First-principles data

At the r²SCAN level, the (001) surface of SrNiO3 (Pnma) (8.0 Å film) shows a net spin moment of 0.17 μ_B/atom. At the GGA-PBEsol level, a Hf-for-Nb substitution (Hf$_\text{Nb}$) (next to 4 Mo and 4 Rh) in orthorhombic Nb$_4$Mo$_3$Rh (Pmmm, #47) (site fraction 1/16) shows a ΔE$_{sub}$ of -0.51 eV. At the SOGGA level, the neutral W vacancy (V$_\text{W}$) in cubic NbWCrMn (F$\bar{4}$3m, #216) (vs. pure elements, 32 atoms/cell) shows an E$_f$ of 4.15 eV. According to r²SCAN, a Zn-for-Si substitution (Zn$_\text{Si}$) in beta-Mg$_2$SiO$_4$ (site fraction 1/4) has an a of 5.743 Å, a unit-cell parameter b of 11.60 Å, a lattice parameter c of 8.292 Å, a ⟨d$_{NN}$⟩ (dopant site, 4-fold coordination) of 1.913 Å and a relative change in volume per atom of 3.163 %. According to r²SCAN, Zn substituting for Co (site 1 of 7) in Co7Pd4Ni3 (P3m1) (14.3% Zn) has an a of 2.602 Å, a lattice parameter c of 29.36 Å, a ⟨d$_{NN}$⟩ (dopant site, 12-fold coordination) of 2.602 Å and a relative change in volume per atom of 1.806 %. At the r²SCAN level, the (010) surface of monoclinic In$_3$NAsSb (Cm, #8) (6.1 Å slab) shows a CBM depth below vacuum of 4.25 eV. According to rVV10, a sheet of In2Po5 (C2/m) (2 layers) has a harmonic average of the effective mass of holes over crystal directions of 0.448 mₑ. At the mBJ level, a Nb-for-Y substitution (Nb$_\text{Y}$) in M-YTaO$_4$ (site fraction 1/4) shows a total spin moment m$_s$ of the cell of 2 μ_B and a largest on-site spin moment of 1.650 μ_B. At the GGA-PBEsol level, an Au-for-Ag substitution (Au$_\text{Ag}$) in orthorhombic AgCu$_4$Al$_3$ (Pmma, #51) (site fraction 1/4) shows a ΔE$_{sub}$ of -0.51 eV. According to B1WC, a neutral H interstitial in SrPtO3 (Cmcm) (30-atom cell) (remark: doubtful) has a computed largest gap near E$_F$ of 1.031 eV. According to HISS, neutral antisite Y on the Sn sublattice (Y$_\text{Sn}$) in cubic YAl$_4$Sn (F$\bar{4}$3m, #216) (48-atom supercell) has a density of electronic states g(E) within roughly 0.4 eV on either side of the Fermi level of 0.432 states/eV per atom. At the HSE level, Cu substituting for Rh in RhCo3 (Pm-3m) (1 in 8) shows a density of electronic states g(E) within roughly 0.4 eV on either side of the Fermi level of 0.372 states/eV per atom, a degree of spin polarisation around E$_F$ of -58.00 %, a total spin moment m$_s$ of the cell of 55.84 μ_B and a largest on-site spin moment of 2.180 μ_B. According to HSE, the (0001) surface of rhombohedral IrCo (R$\bar{3}$m, #166) (8.3 Å slab) has a WF of 5.58 eV. At the GGA-PBEsol level, monoclinic Hf$_2$Ni$_3$Cu$_4$ (C2/m, #12) shows a formation energy per atom of -0.34 eV per atom. According to r²SCAN, the neutral N vacancy (V$_\text{N}$) (site 2 of 3) in hexagonal Hf$_2$MoN$_3$ (P$\bar{6}$m2, #187) (48-atom supercell) has a density of electronic states g(E) within roughly 0.4 eV on either side of the Fermi level of 0.482 states/eV per atom. According to HISS, the (010) surface of orthorhombic YRhGa (Pnma, #62) (8.5 Å slab) has a WF of 3.76 eV. According to r²SCAN+D3(BJ)-ATM, monoclinic MgMoF$_6$ (C2/m, #12) has a formation energy per atom of -3.07 eV per atom. According to r²SCAN, cubic La$_4$Po$_3$Te (Pm$\bar{3}$m, #221) has a mean atomic volume of 36.1 Å³ per atom. At the PET-OMAD-S (machine-learned potential) level, Hf5ScRu4Ga2 (I4/mmm) shows a transverse sound velocity v$_t$ of the polycrystalline aggregate of 2.374 km/s and an elastic-constant Debye temperature T$_D$ of 307.9 K. According to DFT-LDA, the (110) surface of tetragonal V$_2$Mo (I4/mmm, #139) (12.8 Å slab) (remark: doubtful: it includes the strain energy of another functional's geometry) has an E$_{surf}$ of 3.02 J/m². According to MACE-MPA-0 (machine-learned potential), monoclinic Ca$_3$YHf$_2$As$_6$ (C2/m, #12) has a mean atomic volume of 23.8 Å³ per atom. In the lab, bulk Ga (phase not stated) shows a band gap of 0 eV (a metal, no gap). At the HSE12s level, the (101) surface of Ga-III (I4/mmm) (9.5 Å film) shows a computed energy gap of 0.00 eV. At the HSE level, the (10-10) surface of Mg4AuZn3 (R-3m) (5.3 Å film) shows a computed energy gap of 0.00 eV. At the HSE03 level, the (110) surface of Ti2WRh (P4/mmm) (4.4 Å film) shows a computed energy gap of 0.00 eV.